With RPBE at r2SCAN's lattice, we obtain for the Cu_{i}–Si_{Hf} complex in monoclinic HfO2 (charge 0, C1 symmetry, local vibrational mode: the highest of 2) (remark: its lab check passed, but had no case like this) a wave number within the harmonic approximation of 922 cm^-1.

With r2SCAN on r2SCAN+rVV10 geometries, we obtain for one N2 molecule in glassy MgAl2O4 (at one cell's bottleneck, in a ring of 5 Al, 1 Mg and 6 O atoms, centred 1.71 Å from the nearest atom of the undisturbed glass, closest contact N to O 2.21 Å) (remark: not checked against measurements; a learned potential made the glass; bonds of the glass change; the gas is partly an ion, which semilocal DFT favours; a lower path may be missing) a permeation barrier (highest point on the lowest-barrier path through the glass, relative to the free gas) of 4.00 eV and a percolation barrier for diffusion through the glass, measured from the deepest site of 3.02 eV.

With transition-state theory on r2SCAN+rVV10, we obtain for the reaction W-O + H2S → W-SH + H-O of one molecule with one W-O bond in glassy WO3 (at one 1.7 Å bond picked for a low product, with the attacked W bonded to 4 O, and the leaving O to 1 W) (remark: not checked against measurements; a learned potential made the glass; other bonds change too; its cells are open ones, with large voids; may be several orders of magnitude too high; the search is unsure in glasses with a metal; the attacked bond doesn't fully break; no tunnelling or back reaction) a log10 of the rate constant in s⁻¹ from the pre-reaction complex at 25 °C of 1.5 and a log10 of the reaction rate per bond in s⁻¹ at 25 °C, in equilibrium with the gas at 1 bar of -2.2.

Calculations on the reaction HCl(g) → HCl(surface, split or whole) on hexagonal La2O3(0001) + 11.6 HCl/nm² (adsorbed on the bare surface) (surface area of 1.20 nm² per cell) with rev-vdW-DF2//r2SCAN+rVV10 (remark: not checked against measurements; a rebuilt layer, which a real surface needn't reach) yield a mean differential reaction energy over the range from zero to this coverage of -1.83 eV and a coverage-averaged reaction energy, 7.5 nm⁻² → this coverage of -1.49 eV.

With r2SCAN on HSE06 geometries, we obtain for the H_{i}–P_{Si} complex in 3C-SiC (3C phase, net charge +1, total spin 1/2, approximate point group C3v) (remark: this charge is never the stable one) a sum of C atomic spin populations of 0.30 electrons, a sum of H atomic spin populations of 0.04 electrons, a sum of P atomic spin populations of 0.37 electrons and a sum of Si atomic spin populations of 0.29 electrons.

With harmonic transition-state theory on optB88-vdW//rev-vdW-DF2, we obtain for the surface reaction HCHO* → HCO* + H* over Ru(0001) at a Me-amd coverage of 3.1 per nm² (1.59 nm² cell, Me-amd: N,N'-dimethylacetamidinate) (remark: the same calculation in rev-vdW-DF2 missed its lab check on clean surfaces' barriers; an adsorbed state may be short-lived) a 300 °C reverse rate constant per site at unit coverages, log10(k/s⁻¹) of 9.1.

With HSE06 hybrid DFT, we obtain for substitutional Fe on the Mo site next to Se vacancy in freestanding 2H-MoSe2 monolayer (remark: the spin is unsure; may be a broken-symmetry spin state; such sites, shapes and spins missed their lab check) a net spin magnetic moment (q = 0) of 2 μ_B and a net spin magnetic moment (q = -1) of 1 μ_B.

With rev-vdW-DF2, we obtain for NH2(ads) on Rh(111) (1.9 CH3C5H4/nm² preadsorbed) (in-plane cell area 1.57 nm²) (remark: this method missed its lab check on clean surfaces; the clean surface's cell may differ in width) a coverage-induced change in adsorption energy from the clean surface (positive if weaker) of 0.18 eV.

With HSE06 on r2SCAN geometries, we obtain for an extra Co atom in ordinary-density amorphous SiO2 built by bond switching (averaged over cells with only the lowest-energy site of each counted) (remark: not checked against measurements; the glass is a bond-switching model) a (+2/+1) CTL above the VBM of 2.90 eV, a (+1/0) CTL above the VBM of 5.28 eV and a (0/−1) CTL above the VBM of 5.51 eV.

Calculations on LiTaO3 (space group R3c) (LiNbO3-type crystal, [10-11] tensile test, cell otherwise free to relax) with r2SCAN meta-GGA (remark: past the first instability in r2SCAN) yield a transverse strain along [-12-10] at 10% tensile strain of -1.7 %.

With r2SCAN ΔSCF, we obtain for Mg on In's site next to S on P's site in zinc-blende InP (space group F-43m) (charge 0, atom: P with 1 Mg at 2.50 Å and 3 In at 2.53 to 2.55 Å, 2.5 Å from the defect) (remark: such values missed their lab check, which had only other elements; one k-point can split like atoms by about 0.3 eV) a P 2p core-level shift relative to the perfect crystal of -0.36 eV, an initial-state term of ΔEB(P 2p) (defective minus perfect crystal) of -0.45 eV and a ΔEB(P 2p) due to final-state effects (vs. the pristine host) of 0.09 eV.

Calculations on the V_{O} defect in zircon-type ZrSiO4 (net magnetization 1 μB (q = -1), 0 μB (q = -2), metastable geometry for q = -1) with r2SCAN meta-GGA (remark: the spin is unsure; a lower electronic state was found; such values missed their lab check) yield a lattice relaxation energy in charge state -1, starting from the relaxed structure of charge state -2 of 0.89 eV, a Huang-Rhys parameter for charge state -1, from the relaxed geometry of charge state -2 of 26, an effective mode energy in charge state -1, one-dimensional -1/-2 configuration coordinate of 26 meV, an effective mode energy in charge state -2, one-dimensional -1/-2 configuration coordinate of 29 meV and an emission bandwidth at 0 K for hole capture by a center of charge -2 of 0.51 eV.